Computed values

compound	symmetry	case	theory	remark	result
tetragonal ditungsten nitride	I41/amd	aluminum interstitial defect	r²SCAN	not checked against measurements; the host's order may not be its lowest; the ideal crystal is unstable in this method; a lower, wholly distorted structure isn't counted; it pushes an atom of N off its site	solution energy (against bulk Al) 6.34 eV
a-SiO2 with OH:Si = 1:6 (Si36O75H6 cell)	-	one Kr atom, at one cell's lowest site, centred 3.53 Å from the nearest atom of the undisturbed glass, closest contact Kr to O 3.55 Å	rev-vdW-DF2 on r²SCAN+rVV10 geometries	not checked against measurements; the glass is a bond-switching model	solution energy (from the free gas, negative if bound) -0.33 eV
orthorhombic molybdenum mononitride	Pnma	silicon replacing nitrogen	r²SCAN	not checked against measurements; the perfect host can distort, which makes this less sure	solution energy (against bulk Si and N2) 4.40 eV
interstitial Mo atom in borosilicate glass with a B:Si ratio of 4:15	-	charge +1, Fermi level at mid-gap, mean over cells' lowest sites	r²SCAN	not checked against measurements; the glass is a bond-switching model	solution energy (against bulk Mo) 4.31 eV; solution energy (against a free Mo atom) -1.30 eV
an extra Ni atom in hydrogenated amorphous silicon carbonitride (SiCN:H) with 39% H	-	charge +3, Fermi level at mid-gap, mean over cells' lowest sites	DD-PBE0 on r²SCAN geometries	not checked against measurements; the glass is a bond-switching model; charge or spin leaves the guest in some cells; an electronic state is unsure; the glass settled further in some cells; this method may prefer other sites	solution energy (against a free Ni atom) 3.18 eV
TiSi2	Fddd	Nb on Si's site, rich limits set by the pure elements or spontaneous vacancies, ignoring other compounds	PBEsol on r²SCAN geometries	not checked against measurements	solution energy (Ti-rich, Nb from bulk Nb) 0.72 eV; solution energy (Si-rich, Nb from bulk Nb) 1.73 eV
hexagonal ruthenium	P63/mmc	copper at a substitutional site	r²SCAN	not checked against measurements	solution energy (against bulk Cu) 0.94 eV
porous methylated silica glass (SiCOH) containing two CH3 groups per three Si (modeled by Si27C18O45H54)	-	one NH3 molecule, at one cell's lowest site, centred 2.71 Å from the nearest atom of the undisturbed glass, closest contact H to H 2.30 Å	r²SCAN on r²SCAN+rVV10 geometries	not checked against measurements; the glass is a bond-switching model	solution energy (from the free gas, negative if bound) -0.26 eV